1. CoO₆RhSr₂ (C2/m, No. 12): r²SCAN+U formation enthalpy -1.95 eV per atom
2. HfAsTe (Immm): HSE computed energy gap 0.00 eV
3. rhombohedral FOTm: HSE (remark: 4f levels left out) computed energy gap 7.03 eV
4. BaH₆PtSr (Pbam, No. 55): DD-r²SCANH with spin-orbit coupling DD-r²SCANH direct–fundamental gap difference E_g,dir − E_g 0.02 eV
5. FePPt₅ (P4/mmm, No. 123): r²SCAN net spin moment 0.00 μB/atom
6. Bi₂K₂Pd (Cmcm, No. 63): r²SCAN+rVV10 net spin moment 0.00 μB/atom
7. ScHCl2 (C2/m): r²SCAN+rVV10 volume per atom 24.4 Å³/atom
8. SiO2 (R32): r²SCAN net spin moment 0.00 μB/atom
9. Na2NiAuO4 (P2/c): r²SCAN+rVV10 formation enthalpy -1.11 eV per atom
10. InZr₂ (Cmmm, No. 65): r²SCAN computed energy gap 0.00 eV
11. Fe₃Ga₂SiZr₃ (P6̄2m, No. 189), treated as non-magnetic: GGA-PBE bulk modulus K 155 GPa
12. C₂MnU (Pnma, No. 62): GGA-PBE volume per atom 11.4 Å³/atom